Computed values

* alpha-quartz SiO<sub>2</sub>, nearest-neighbor F<sub>O</sub>–H<sub>i</sub> pair, charge -1, spin 1/2, about C1 symmetry, nucleus: Si with 3 O at 1.64 to 1.66 Å, 1 H at 1.82 Å and 1 Si at 2.58 Å, with the most spin: DD-PBE0 on HSE06 geometries (remark: this charge is never the stable one) site spin magnetisation (Voronoi-cell integration) 0.407 electrons
* InGaZnO<sub>4</sub> [P2/m], V<sub>O</sub>, cation-ordered structure, O site coordinated by 3 In + 1 Zn, average distance 2.12 Å, total magnetic moment 0 μB for q = +2 and 1 μB for q = +1, metastable configuration for q = +2: HSE06 + one-dimensional multiphonon theory (remark: one charge is never the lowest (negative U); from an extrapolated curve; near or past the s-wave limit, so it only shows fast capture; such values missed their lab check badly, and real capture can be far faster) electron trapping cross-section at 300 K, direct multiphonon mechanism, trap charge +2 before capture 6.5e-13 cm², electron trapping cross-section at 150 K, direct multiphonon mechanism, trap charge +2 before capture 3.9e-13 cm², electron trapping cross-section at 450 K, direct multiphonon mechanism, trap charge +2 before capture 7.2e-13 cm², electron capture coefficient C<sub>n</sub> at 300 K by direct multiphonon capture, initial charge state +2 1.5e-05 cm³/s, activation energy of the electron capture cross-section near 300 K, charge state +2 0.01 eV